Computed values

Calculations on copper on a gold site at a coherent twin boundary (CTB) on (111) in gold (Fm3̄m) with r2SCAN (VASP) (remark: not checked against measurements) yield an E_seg at the site nearest the fault plane, negative for binding of 0.016 eV and a segregation energy at the lowest-energy site near the fault (negative = bound) of 0.010 eV.
With PBEsol on r2SCAN geometries, we obtain for chromium on a tantalum site at a coherent twin boundary (CTB) on (112) in tantalum metal (Im3̄m) (laterally displaced from the ideal structure) (remark: not checked against measurements; the reference site may not be converged; this method finds another magnetic state) an E_seg at the site nearest the fault plane, negative for binding of 0.089 eV.
Calculations on substitutional Ge at a top-layer Si site of the Si/Ti-terminated Ti₅Si₃(0001) surface with r2SCAN+rVV10 on rescaled rev-vdW-DF2 geometries (remark: the same calculation in rev-vdW-DF2 missed its lab check on pure metals; the slab may have a lower magnetic state; reference state: run without spin, though it may be magnetic) yield an E_seg (vs. equivalent site 5.1 Å deep, negative when this site is preferred) of -0.34 eV.
Calculations on Ru on Pt's site at the coherent twin boundary on (111) in Pt (Fm-3m) with DFT-r2SCAN (remark: not checked against measurements) yield an E_seg at the site nearest the fault plane, negative for binding of -0.003 eV and a segregation energy at the lowest-energy site near the fault (negative = bound) of -0.016 eV.
Calculations on substitutional Co on the Ti site at the coherent (111) twin boundary with the mirror plane on the cation layer in titanium mononitride (Fm3̄m) with RPBE on r2SCAN geometries (remark: not checked against measurements) yield an E_seg at the site nearest the fault plane, negative for binding of 0.329 eV and a segregation energy at the lowest-energy site near the fault (negative = bound) of 0.024 eV.
With RPBE on r2SCAN geometries, we obtain for Nb on Re's site at the I2 stacking fault on (0001) in Re (P63/mmc) (remark: not checked against measurements) an E_seg at the site nearest the fault plane, negative for binding of -0.419 eV.
With r2SCAN (VASP), we obtain for boron on an indium site at a coherent twin boundary (CTB) on (111) in indium(III) phosphide (F4̄3m) (rotational twin, charge state 0) (remark: not checked against measurements; a relaxation didn't converge) an E_seg at the site nearest the fault plane, negative for binding of 0.054 eV and a segregation energy at the lowest-energy site near the fault (negative = bound) of -0.017 eV.
Calculations on Nb on Ti's site at the top of the slip by 1/3[-12-10] on (10-10) in Ti (P63/mmc) with PBEsol on r2SCAN geometries (remark: not checked against measurements) yield an E_seg at the site nearest the fault plane, negative for binding of -0.223 eV.
With r2SCAN+rVV10 on rescaled rev-vdW-DF2 geometries, we obtain for Nb in place of one Si atom 0.6 Å below the Ni-terminated δ-Ni2Si(100) surface (axes b < a < c) (remark: the same calculation in rev-vdW-DF2 missed its lab check on pure metals; reference state: metastable, as a structure with a displaced host atom lies lower) an E_seg (vs. equivalent site 3.5 Å deep, negative when this site is preferred) of -0.02 eV.
Calculations on N_C at the ISF on the (111) plane in carbon (Fd3̄m) (q = +1) with r2SCAN (VASP) (remark: not checked against measurements) yield an E_seg at the site nearest the fault plane, negative for binding of 0.020 eV and a segregation energy at the lowest-energy site near the fault (negative = bound) of 0.009 eV.
Calculations on one O atom replacing Si at a (6,2) stacking fault (double Shockley type) on the (0001) plane of carborundum (P6₃mc) (4H stacking, Zhdanov indices ordered towards the Si face, total charge 0 e) with PBEsol on rescaled r2SCAN geometries (VASP) (remark: not checked against measurements) yield a stacking-fault segregation energy (site closest to the fault plane, bulk h-site reference, negative if favorable) of -0.001 eV and a minimum segregation energy near the stacking fault (bulk h-site reference, negative for binding) of -0.002 eV.
With HSE06 on r2SCAN geometries (VASP), we obtain for Al on Cd's site at the I2 stacking fault on (0001) in CdSe (P63mc) (charge +1) (remark: not checked against measurements; uncertain by about 0.01 eV from the potential step across the fault) a dopant segregation energy at the site closest to the fault plane, taken from the side of the polar fault with the lower dopant energy, negative values meaning segregation is favored of 0.024 eV and a minimum segregation energy over sites near the planar fault, for the side of the polar fault on which the defect has the lower energy, negative if bound to the fault of -0.005 eV.